DFT results

| compound | symmetry | method | ⟨ε∞⟩ | direction-averaged n(0) | linear birefringence (e-ray index minus o-ray index) |
|---|---|---|---|---|---|
| SiGeC4N8 | P-43m, cubic | GGA-PBE | 2.512 | 1.585 | 0.000 |